## paramontroseite VO2, strained +5.4% in shear between [001] and [100]
BEEF-vdW results
density of states within about 0.4 eV of the Fermi level: 0.534 states/eV per atom
spin polarisation near the Fermi level: 96.87 %
largest spin moment on one atom: 1.077 μB
energy relative to the unstrained cell: 4.524 meV/atom
shear stress: 2.399 GPa